Computed values

r²SCAN run on hafnium manganese nitride Hf2Mn2N (#65) finished: enthalpy of formation = -0.7 eV per atom
GGA-PBEsol run on delafossite CuGaO2 (R-3m), +2.25% shear strain between [1-100] and [0001] finished: strain energy per atom = 0.519 meV/atom, shear component of the stress tensor = 0.659 GPa
GGA-PBEsol run on RhSn2 (Pnma), +3.6% shear strain between [001] and [100] finished: mean density of states in a window of roughly ±0.4 eV centred on EF = 0.472 states/eV per atom, strain energy per atom = 3.562 meV/atom, shear component of the stress tensor = 1.570 GPa
HSE run on ZrTi2Se2Te4 (#156), (0001) plane strained biaxially by +1.6% finished: mean density of states in a window of roughly ±0.2 eV centred on EF = 0.210 states/eV per atom
HSE run on BeMg3N2O (#123) finished: bulk modulus B0 = 138 GPa
DFT-LDA run on magnesium gallium telluride MgGa2Te4 (#111) finished: median optical transition energy = 3.655 eV
SCAN run on potassium lanthanum tin oxide KLaSn2O6 (#123) (remark: doubtful) finished: hole conductivity effective mass (directional harmonic mean) = 1.926 m_0
MACE-MPA-0 (machine-learned potential) run on strontium manganese iron oxide Sr3Mn2FeO9 (#156) finished: atomic volume = 12 A^3/atom
GGA-PBEsol run on Sr2FeCrSe6 (Fm-3m) finished: ρ_calc = 5.492 g/cm^3, nearest-neighbor distance averaged over all atoms = 2.620 Å, unit-cell parameter a = 9.710 Å, mean distance between the chromium site and the 6 closest atoms = 2.442 Å
PET-MAD-S 1.6 (machine-learned potential) run on Ta2Nb5 (I4/mmm) finished: elastic stiffness coefficient c44 = 8.85 GPa, Voigt-Reuss-Hill Poisson ratio ν_VRH = 0.438, longitudinal sound speed in the polycrystalline material = 3.512 km/s, polycrystalline transverse sound velocity = 1.165 km/s, θD from elastic constants = 150.0 K
GGA-PBEsol run on C8H5NiS5 (P21) finished: net magnetization = 0.1 μB per atom
HSE run on strontium rhodium silicide SrRh2Si2 (#139) finished: computed band gap = 0.0 eV